Computed values

| Compound | Symmetry | Theory | Result |
|---|---|---|---|
| Rb7GdFe6O2(PO4)8 | P-1 | DFT-HSE06 | high-frequency dielectric constant 2.87; refractive index n 1.69; birefringence 0.051; sub-bandgap reflectance 0.066; electronic polarizability 75.8 Å³ per formula unit |
| Ni6PdO8 | Fm-3m | r2SCAN+U and HSE06 | high-frequency dielectric constant 5.20; ε0 − ε∞ 5.39; refractive index n 2.28; birefringence 0.000; sub-bandgap reflectance 0.152; electronic polarizability 20.6 Å³ per formula unit |